Within optB88-vdW//rev-vdW-DF2, adsorbed Al(CH3)2Cl on an Al3Sc(111) surface terminated by aluminum and scandium and already carrying 2.5 acetylacetonate ligands per square nanometer (2.03 nm² cell, acac: acetylacetonate) (remark: the same calculation in rev-vdW-DF2 missed its lab check on clean surfaces) is found to have an adsorption energy (negative if bound) of -1.48 eV.

Within HSE06, interstitial O near the interface of amorphous HfO2 on amorphous Al2O3 (1.9 Å into the amorphous Al2O3 from interface 1, bonded to 1 Al + 2 Hf at charge +2, bonded to 2 Al + 1 Hf at charge -2) (remark: one site in one model; the defect moves or rebonds away from this site; its depth differs with its charge) is found to have a net spin moment (charge state -1) of 1 μB, a length of the O atom's shortest bond, to Al (charge state -1) of 1.770 Å, an intrinsic atomic orbital (IAO) charge of the O atom (charge state -1) of -0.83 e and a largest Hirshfeld spin of one atom, on O (charge state -1) of 0.70 μB.

Within PBEsol, a free-standing 2.98 nm thick (10-10) film of cobalt metal [P6_3/mmc] (28 atomic planes, top and bottom Co-terminated and truncated 0.71 Å above the next plane, [1-210] transport at 300 K) (remark: not checked against measurements; a lower magnetic state may have been missed) is found to have a ballistic conductance per width (Fermi level shifted by -0.2 eV) of 41.3 G₀/nm, a ballistic conductance per width (Fermi level shifted by -0.1 eV) of 42.1 G₀/nm, a ballistic conductance per width (Fermi level shifted by +0.1 eV) of 43.5 G₀/nm and a ballistic conductance per width (Fermi level shifted by +0.2 eV) of 45.0 G₀/nm.

Within r²SCAN, an O atom (bonded to 2 Ga and 1 Zn; 3.25 Å from the defect) at interstitial H (charge -1; as a hydroxyl; nearest metals Ga at 2.3 Å, Ga at 2.3 Å, Zn at 3.0 Å, Ga at 3.0 Å and Ga at 3.1 Å) in amorphous oxide of Ga and Zn in the atomic ratio 5:1 (remark: such values missed their lab check; a learned potential made the glass; the structure isn't a minimum in HSE06; metals trap two of the electrons) is found to have a quadrupole coupling C_Q of ¹⁷O of 5.63 MHz and a field-gradient asymmetry η of 0.13.

A complex of magnesium replacing silicon and silicon on the carbon site in 4H-carborundum (on the hexagonal site of Si and the quasi-cubic site of C, magnetic moment 1 μB at charge +1 and 0 μB at charge 0, metastable configuration at charge 0) was studied in HSE06 (remark: it has rearranged away from the named sites; one charge is never the lowest (negative U); such energies were too low in their lab check), where its vertical emission energy if radiative (electron capture at charge +1) equals 1.53 eV, its vertical photoionization energy (electron release from charge 0) equals 2.80 eV, its vertical emission energy if radiative (hole capture at charge 0) equals 0.34 eV and its vertical photoionization energy (hole release from charge +1) equals 1.61 eV.

Within r2SCAN+rVV10 with HSE06 band edges, interstitial Zn in Al4Sb3As [P-43m] (an ordered alloy) (remark: a lower state may be missing; such peaks were too low in GaN) is found to have an emission peak if radiative (hole capture at charge 0) of 0.72 eV.

Within r2SCAN+rVV10, the removal of one surface atom as SrF2(g) on clean TiO2-terminated tetragonal SrTiO3(001) surface after substitution of 0.8 O nm⁻² by 2 F each (1.21 nm² supercell) (remark: not checked against measurements; an upper bound) is found to have a removal energy (at the easiest site found, with any ligands taken from the surface) of 6.16 eV.

a free-standing (211) slab of antipolar orthorhombic (Pbca) Hf0.5Zr0.5O2 with 5 cation layers (indices in the a, b, c = 10.0, 5.2, 5.1 Å setting, Hf/Zr alternating plane by plane, after adsorption of 4 H2O per side per 90 Å² cell) was studied in r2SCAN on r2SCAN+rVV10 geometries (remark: not checked against measurements; sensitive to the arrangement of H), where its magnitude of the difference between its faces' vacuum levels equals 0.44 eV.

gaseous CoH2Cl (name: chlorodihydridocobalt) was studied in binary-encounter-Bethe (BEB) theory on Hartree-Fock orbitals with an ωB97M-V threshold (remark: not checked against measurements; its ionization threshold is unsure; a ground state's spin is unsure; a species has a lower, rearranged form), where its total electron-impact ionization cross section at 10 eV equals 0.0126 Å², its total electron-impact ionization cross section at 12 eV equals 0.166 Å², its total electron-impact ionization cross section at 15 eV equals 1.11 Å², its total electron-impact ionization cross section at 20 eV equals 2.88 Å² and its total electron-impact ionization cross section at 30 eV equals 5.18 Å².

the reaction CHC* → CH* + C* on Sc/Si-terminated ScSi(010) (axes c < a < b) was studied in RPBE//rev-vdW-DF2, where its activation barrier from the adsorbed reactant equals 1.77 eV.

Within RPBE//rev-vdW-DF2, the cleavage of adsorbed N2H4 to adsorbed NH2NH plus adsorbed H on Mo(110) precovered to 1.1 PhMe per nm² (supercell area of 1.75 nm²) (remark: any barrier to entering the layer is left out) is found to have an energy of the transition state relative to the gas-phase reactant of -0.11 eV.

The band of the symmetric Mo-O stretch of O bonded to two Hf and Mo (one mode per cell) at the reacting site after the step O-H* + O-MoO2Cl* → (O)2MoO2* + HCl (earlier: MoO2Cl2 binds at O-H and loses Cl as HCl) on hydroxylated m-HfO2(001) with 7.6 bridging OH/nm² (1.1 nm² surface cell) was studied in r2SCAN+rVV10 (remark: such values missed their lab check in r2SCAN+rVV10; the product may have lower forms), where its harmonic wavenumber equals 701 cm-1.